[DFT (r2SCAN)] PdSn4 [P3121], (01-12) surface: E_surf = 0.49 J/m2
[r²SCAN+rVV10] hexagonal Hf8Tl3Pb3B4Bi2 [P-6m2, #187]: formation energy = -0.46 eV/atom